Calculated properties

When La2SeF4 (R-3m) is calculated with DFT-HSE06, the a-axis lattice thermal conductivity at 300 K (BTE, HSE06) is 2.47 W/mK, the HSE06 phonon thermal conductivity in the b direction at 300 K from Boltzmann transport theory is 2.47 W/mK, the κ_L along c at 300 K (HSE06, phonon BTE) is 2.13 W/mK, the Λ at κ_cum/κ_L = 0.5 (HSE06 phonon BTE, 300 K) is 10.2 nm, the HSE06-BTE average κ_lat at 300 K with no isotope scattering is 2.36 W/mK and the HSE06-BTE ratio of four-phonon to total scattering for heat-conducting modes at T = 300 K is 11.0 %. We ran DFT-r2SCAN on Y2Mo3Ge4 (Pnma, no. 62) and found that its elastic shear modulus is 92 GPa and its E-modulus is 230 GPa.